Task: estimate the DFT-HSE06 result for Ag on Zr's site in monoclinic ZrO2 (P21/c) (charge -2, spin 1/2, about C1 symmetry, nucleus: O with 3 Zr at 2.09 to 2.22 Å and 1 Ag at 2.12 Å, 2.12 Å from the atom with the most spin).
Answer: net p spin on the atom (in its PAW sphere) 0.069 electrons